Computed values

Within DFT (PBEsol), Nb diffusion along the symmetric tilt grain boundary of hcp Ru with boundary plane (11-22) and tilt axis [1-100] (remark: the same calculation in r2SCAN missed its lab check) is found to have an E(substitutional Nb) − E(most stable Nb state there) of 0.00 eV and an E(Nb_Ru + V_Ru pair) − E(most stable Nb state there) of 2.15 eV.
niobium diffusion along the Σ5 (210)[001] symmetric tilt grain boundary in fcc iridium was studied in DFT (PBEsol) (remark: the same calculation in r2SCAN missed its lab check), where its E(substitutional Nb) − E(most stable Nb state there) equals 0.00 eV, its E(Nb_Ir + V_Ir pair) − E(most stable Nb state there) equals 1.19 eV and its energy penalty for Nb as an interstitial or interstitialcy relative to its most stable state there equals 1.74 eV.